## bare Mo(110) surface relative to amorphous SiO2 with 4.1 OH nm⁻², initial uptake of (ethylcyclopentadienyl)(pyrrolyl)ruthenium with no inhibitor, precursor gas at 10 Pa
transition-state theory on rev-vdW-DF2//r2SCAN+rVV10 (no better than guessing on published processes) results
remark: this method missed its lab check on sticking probabilities; first steps on ideal surfaces, not a film's selectivity; one patch of a glass that a learned potential made; the limits are for a further step that takes 1 s or no time; the slab has a lower form; this approach missed its lab check on selectivity; uptake on Mo(110) may be too high; uptake on SiO2 is rough
lower bound on the uptake rate on Mo(110) relative to that on SiO2 at 150 °C, as log10: 0.0
upper estimate of log10 of the uptake rate on Mo(110) relative to SiO2 at 150 °C: 6.9